C12H12N10NiO4S2 (space group P-1) by r2SCAN+rVV10 → electron band mass 8.20 m0
Ni6Sc3Zn2 (space group Im-3m, No. 229) by r2SCAN meta-GGA → elastic tensor component C11 182 GPa, elastic tensor component C12 95.2 GPa, elastic tensor component C44 81.1 GPa
Ba6Cu11F34 (space group P-1) by r2SCAN+U → minimum copper–fluorine bond distance d_min 1.86 Å, minimum barium–fluorine bond distance d_min 2.64 Å
O9Sn2Sr3V (space group C2/m, No. 12) by r2SCAN+U → magnetic moment 0.00 μ_B/atom
B4MnNbTa (space group Imm2, No. 44) by r2SCAN meta-GGA → volume 9.7 Å^3/atom
LaO3Pd (space group R-3c, No. 167) by r2SCAN meta-GGA → E_form -2.13 eV atom⁻¹
FeRhP6 (space group C2/m) by HSE06 hybrid DFT → theoretical band gap Eg 0.00 eV
Mg2MnO4 (space group P4122) by r2SCAN+U → minimum manganese–oxygen bond distance d_min 1.87 Å, minimum magnesium–oxygen bond distance d_min 1.96 Å
Cs2LaNp3O12 (space group C2/m) by r2SCAN+U → maximum sphere-projected spin moment 0.96 μ_B, mean spin-splitting energy over the uppermost 1 eV of the occupied bands 0.016 eV, average spin splitting in the lowest 1 eV of unoccupied states 0.019 eV, stabilization energy of the best altermagnetic state over the best competing magnetic state -0.1 meV per magnetic atom
C13H6F5NO2 (space group P-1, No. 2) by r2SCAN+rVV10 → E_form -0.51 eV atom⁻¹
Mg3Ag12In (space group P4/mmm) by r2SCAN meta-GGA → average Bader volume per Mg atom 6.2 Å³, average Bader volume per Ag atom 20.5 Å³, average Bader volume per In atom 18.4 Å³
Ag2GdIn (space group Fm-3m, No. 225) by r2SCAN meta-GGA → bulk modulus K 83 GPa
Zr8Co2Rh (space group C2/m) by r2SCAN meta-GGA → average Bader volume per Zr atom 18.0 Å³, average Bader volume per Co atom 22.2 Å³, average Bader volume per Rh atom 29.1 Å³
BrTe4V (space group C2/c, No. 15) by r2SCAN+rVV10 → theoretical spin-orbit-corrected direct band-gap energy 0.66 eV
La2TiRh4Si3 (space group P-4m2) by r2SCAN meta-GGA → DOS(EF) 0.51 per eV per atom
InNY2 (space group P6_3/mmc, No. 194) by r2SCAN meta-GGA → modulus of rigidity (G) 55.5 GPa, Young's modulus 138 GPa, Poisson ratio 0.24, mass density 6.00 g cm⁻³, B 90.1 GPa, elastic anisotropy (universal index) 0.01